Calculated properties

YAcSr2O4I2 (space group Amm2) by revTPSS (remark: doubtful: it includes the strain energy of another functional's geometry) -> excess enthalpy over a mechanical mixture of I4mm SrAcO2I and I4mm SrYO2I -2.656 meV atom⁻¹